K2NaScO3 in Cmme by HSE06 -> calculated band gap 4.25 eV
Y2IrPd in P4/mmm by r2SCAN -> formation energy -0.90 eV/atom
Ca3Au2Ge in Cmmm by r2SCAN -> unscreened plasma energy of free electrons 4.31 eV, least unscreened plasma energy over polarisations 3.16 eV, lowest plasmon 11.66 eV, plasmonic quality −ε1/ε2 at 633 nm 0.79, sunlight absorbed by an opaque piece 32 %, daylight through a 10 nm film 43 %
YHfPt in Pnma by r2SCAN -> mean Bader charge (Y) 1.62 e, mean Bader charge (Hf) 1.40 e, mean Bader charge (Pt) -3.02 e
Sr2IrIn6 in P-3m1 by r2SCAN -> elastic constant (C11) 70.5 GPa, elastic constant (C12) 28.4 GPa, elastic constant (C13) 47.4 GPa, elastic constant (C33) 86.9 GPa, elastic constant (C44) 20.5 GPa, elastic constant (C14) 1.0 GPa
Cs3Ti2Cl9 in P63/mmc by r²SCAN+U+rVV10 -> gap slope with pressure -18.1 meV/GPa, calculated gap slope with log volume 0.30 eV, calculated least direct gap slope with log volume 0.25 eV, log moment slope with log volume 0.07, hydrostatic bulk modulus 16.4 GPa
Ba2RhPd3Sb4 in P-4m2 by r2SCAN -> resistivity times mean free path along worst axis 109 ×10⁻¹⁶ Ω m²
W2CoPt in I4/mmm by r2SCAN -> permittivity at 633 nm (ε1) -4.5, permittivity at 633 nm (ε2) 28
Ag6MnBr12 in R-3 by HSE06 -> calculated gap of one spin 3.71 eV
PbGa2UBr8 in P2/m by r²SCAN+U -> formation energy -1.09 eV/atom
Ba2IrSbN in P4/mmm by r²SCAN+rVV10 -> plasma frequency 4.04 eV, rms Fermi velocity 7.30 ×10⁵ m/s, resistivity times mean free path 23.3 ×10⁻¹⁶ Ω m², lowest plasma frequency 1.27 eV, highest plasma frequency 6.77 eV, resistivity times mean free path along best axis 8.59 ×10⁻¹⁶ Ω m²
Mg4Ag2Al in R-3m by r2SCAN -> states at the Fermi level 0.32 per eV per atom